Simulation summary

Calculations on the reaction Si2H6* → SiH3SiH2* + H* on Si-terminated NbSi2(10-12) precovered with 5.2 I per nm² (1.53 nm² cell) with RPBE//rev-vdW-DF2 (remark: not checked against measurements; the surface itself rearranges; an adsorbed state may be short-lived; the layer rearranges into a higher form than its reference, and a lower one may exist) yield a reaction energy (each species adsorbed separately) of -0.63 eV. With rev-vdW-DF2, we obtain for HCOOH(ads) → HCOO(ads) + H(ads) on Ru(0001) at an O precoverage of 5.9 nm⁻² (1.02 nm² surface supercell) (remark: not checked against measurements) a reaction energy (each species adsorbed separately) of -0.45 eV. With r2SCAN+rVV10//rev-vdW-DF2, we obtain for CH<sub>3</sub>C(CH<sub>3</sub>)NCHCH(ads) → CH<sub>3</sub>C(CH<sub>3</sub>)N(ads) + C<sub>2</sub>H<sub>2</sub>(ads) on Ni<sub>2</sub>Al<sub>3</sub>(10-11) with Al termination (remark: not checked against measurements) a reaction energy (each species adsorbed separately) of -1.13 eV. Calculations on the elementary step IrF<sub>6</sub>* + * → IrF<sub>5</sub>* + F* on Ir(100) with optB88-vdW//rev-vdW-DF2 (remark: this method puts whole depositions too far uphill) yield a reaction energy (each species adsorbed separately) of -1.35 eV. With r2SCAN+rVV10, we obtain for the reaction Cl* + H* → HCl(g) (recombinative desorption) at two bonded surface atoms (In-Cl and P-H) on otherwise uncovered (110) surface of InP (surface cell area 1.47 nm²) (remark: not checked against measurements) a reaction energy (to the separated products) of 1.53 eV, a reaction energy (to the adsorbed products, before desorption) of 1.16 eV and a desorption energy of the gaseous product of 0.36 eV. Calculations on the etch step *YF + *O + HF(g) + HF(g) → *YF-F + *O-H + HF(g) (HF splitting its H-F bond over YF and O, with a second HF as the proton's relay) on bixbyite Y<sub>2</sub>O<sub>3</sub>(111) after fluorination to 3.1 bridging F atoms per nm² (at a site with one Y that starts bonded to O at 2.21, O at 2.27, O at 2.30, O at 2.32, O at 2.34 and F at 2.40 Å, 1.94 nm² cell) with HSE06-D3(BJ)//r2SCAN+rVV10 (remark: not checked against measurements) yield a reaction energy (from the separated reactants to the separated products) of -1.53 eV, a reaction energy (from the separated reactants to the separated products, at the best site found) of -1.57 eV, a reaction energy (from the separated reactants to the adsorbed products, before desorption) of -2.26 eV and a desorption energy of the gaseous product of 0.73 eV. With r2SCAN+rVV10, we obtain for the ligand transfer F* + BCl3 → Cl* + BFCl2, which hands Cl to a top La atom (originally bonded to 9 F; already with 2 Cl in place of as many F) on (0001) facet of LaF<sub>3</sub> (surface unit cell of 1.33 nm²) (remark: not checked against measurements; other bonds change too) a reaction energy (from the most strongly bound state found to the separated products) of 1.22 eV. With optB88-vdW//rev-vdW-DF2, we obtain for the reaction CH3C(C)CH* → CH3CCH* + C* on Al/Ru-terminated RuAl(110) (remark: not checked against measurements) a reaction energy (each species adsorbed separately) of -0.58 eV. With RPBE//rev-vdW-DF2, we obtain for the reaction Hf(NH3)Cp2* → Hf(NH2)Cp2* + H* on Hf/N-terminated HfN(100) (remark: this method puts whole depositions too far uphill) a reaction energy (each species adsorbed separately) of -1.45 eV. With RPBE//r2SCAN+rVV10, we obtain for the etch step (*GeF)(*Si)2SiF + F2(g) → (*Si)2SiF2 + *GeF2 (F2 breaking the Si-Ge dimer bond) on Si<sub>0.5</sub>Ge<sub>0.5</sub>(100)-(2×1):F (one F per dimer atom) (attack on the 2.47 Å bond of Si, initial distances to F, Si, Si and Ge of 1.59, 2.35, 2.35 and 2.47 Å respectively, 1.22 nm² slab cell) (remark: not checked against measurements; one random arrangement of the alloy) a reaction energy (from the separated reactants to the product) of -6.58 eV. Calculations on the reaction Se (adatom) + Si (top layer) → Se (top layer) + Si (adatom) (an adatom's exchange into the top layer) on clean 2×1 surface of pseudomorphic Si<sub>0.75</sub>Ge<sub>0.25</sub>(001) with the Si in-plane lattice parameter (in-plane strain −1.0%) (surface cell area 2.36 nm²) with RPBE//r2SCAN+rVV10 (remark: not checked against measurements; a bare dimer is flat rather than buckled in some state; one random arrangement of the alloy) yield a reaction energy of 0.34 eV. Calculations on the reaction Ni(CH3C(CH2)CH3)Cl* → NiCl* + CH3C(CH2)CH3* on Al-terminated NiAl(100) with RPBE//rev-vdW-DF2 (remark: this method puts whole depositions too far uphill; a bond is so stretched that an adsorbate may be little more than its pieces) yield a reaction energy (each species adsorbed separately) of -0.37 eV. Calculations on the reaction Ga(CH3)2* → GaCH3* + CH3* (decomposition of an adsorbed fragment; the group's CH3 moves to a surface Al atom that is three or more bonds from its site, and its Ga atom bonds to a surface As atom that is two bonds from its site) at two bonded surface atoms (Al-CH3 and As-Ga(CH3)2) on otherwise uncovered (110) surface of AlAs (surface cell area 1.36 nm²) with r2SCAN+rVV10 (remark: not checked against measurements) yield a reaction energy of 0.48 eV and a reaction energy (to the product, at the best site found) of -0.01 eV. Calculations on the reaction Si-Si + HBr → Si-Br + H-Si of one molecule with one Si-Si bond in hydrogenated amorphous silicon, with 10% H (modelled as H12Si108) (at one 2.33 Å bond picked for a low transition state, with the attacked Si bonded to 4 Si, and the leaving Si to 4 Si at angles of 89°, 111° and 134° to the bond) with PBE0-D3(BJ) on r2SCAN+rVV10 geometries (remark: the same calculation in r2SCAN+rVV10 missed its lab check on reaction energies; a learned potential made the glass; other bonds change too; some cells of the glass have a lower form; the attacked bond doesn't fully break) yield a reaction energy (from the free gas and the empty glass, negative if favourable) of -0.50 eV. With HSE06-D3(BJ)//r2SCAN+rVV10 with a ωB97M-V cluster correction, we obtain for the etch step (*Si)2(*SiH)SiBr + Br2(g) → (*Si)2SiBr2 + *SiHBr (Br2 breaking the Si-Si dimer bond) on Si(100)-(2×1), with one H on each dimer atom (1.18 nm² cell) (remark: not checked against measurements; the molecule's second half may instead land elsewhere or escape) a reaction energy (from the separated reactants to the product) of -2.61 eV. With RPBE//rev-vdW-DF2, we obtain for the elementary step SiICH₃* → SiCH₃* + I* at the Si/Ti-terminated (0001) surface of Ti₅Si₃ (remark: not checked against measurements; the program warned about an electronic state) a reaction energy (each species adsorbed separately) of -0.96 eV. Calculations on the decomposition of SiH<sub>3</sub>Cl* to SiH<sub>2</sub>Cl* + H* over silicon-terminated tetragonal MoSi<sub>2</sub>(112) with preadsorbed iodine (5.6 atoms/nm²) (1.24 nm² surface supercell) with optB88-vdW//rev-vdW-DF2 (remark: not checked against measurements; the surface itself rearranges; the layer rearranges into a higher form than its reference, and a lower one may exist; an adsorbed state may be short-lived; the search may have missed a lower arrangement of the layer) yield a reaction energy (each species adsorbed separately) of 0.19 eV. With RPBE//r2SCAN+rVV10, we obtain for the ligand transfer O* + PCl3 → O-PCl2* + Cl*, which hands Cl to a top Zr atom (originally bonded to 6 O) on bare monoclinic ZrO2(-111) (1.33 nm² cell) (remark: not checked against measurements; other bonds change too) a reaction energy (from the separated reactants to the product) of -0.69 eV. With r2SCAN+rVV10//rev-vdW-DF2, we obtain for the reaction Ni(dmap)2* → Ni(CH3N(CH3)CH2C(CH3)O)(dmap)* + H* on Ni/Si-terminated NiSi(111) (dmap: 1-dimethylamino-2-propoxide) (remark: this method puts whole depositions too far uphill) a reaction energy (each species adsorbed separately) of 0.34 eV. Calculations on the reaction Ge-O + HCl → Ge-Cl + H-O of one molecule with one Ge-O bond in amorphous GeO2 (lowest found in a search over such bonds) with r2SCAN on r2SCAN+rVV10 geometries (remark: the same calculation in r2SCAN+rVV10 missed its lab check on reaction energies; a learned potential made the glass; the attacked bond doesn't fully break) yield a reaction energy (from the free gas and the empty glass, negative if favourable) of -0.74 eV. With r2SCAN+rVV10//rev-vdW-DF2, we obtain for the reaction Rh(cod)* + O* → Rh(cyclo[CH2CH2CHCHCH2CHCHCH])* + OH* on Rh(100) (cod: 1,5-cyclooctadiene) (remark: this method puts whole depositions too far uphill) a reaction energy (each species adsorbed separately) of -0.12 eV. Calculations on the etch step (*N)3Si(OH) + H2O(g) → (*N)2Si(OH)2 + *NH (H2O breaking the Si-N back bond) on amorphous Si3N4 with 4.3 NH2 and 4.3 NH per nm² (at the Si that starts bonded to O at 1.65, N at 1.73, N at 1.78 and N at 1.79 Å, whose 1.79 Å bond breaks, 1.16 nm² cell) with rev-vdW-DF2//r2SCAN+rVV10 (remark: not checked against measurements; its edge-sharing tetrahedra may be unusually reactive; one patch of a glass that a learned potential made; one site of one small amorphous model; the surface is metastable, as it has a lower form) yield a reaction energy (from the separated reactants to the product) of -1.52 eV. With optB88-vdW//rev-vdW-DF2, we obtain for the reaction ZrCpCl3* → ZrCpCl2* + Cl* on Si-terminated ZrSi2(021) (axes c < a < b) (remark: this method puts whole depositions too far uphill) a reaction energy (each species adsorbed separately) of -0.93 eV. With rev-vdW-DF2//r2SCAN+rVV10, we obtain for the reaction H* + H* → H2(g) (recombinative desorption) at two neighbouring top atoms (N-H and N-H) on H-covered InN(000-1) (H on three top atoms in four, 1.30 nm² cell) (remark: not checked against measurements) a reaction energy (to the separated products) of 4.71 eV.